the reaction TaCl* → Ta* + Cl* on Si-terminated TaSi2(10-12) precovered with 5.2 Cl per nm², 1.53 nm² cell | r²SCAN+rVV10//rev-vdW-DF2 (remark: the same calculation in rev-vdW-DF2 missed its lab check on clean surfaces' barriers; the layer rearranges into a higher form than its reference, and a lower one may exist; the barrier may be too high, as the path starts above the reactants' lowest state; the saddle has no imaginary mode on a rigid slab; the surface itself rearranges; the barrier may be too low, as DFT didn't follow the whole path) | barrier height from the adsorbed reactant to the transition state: 3.76 eV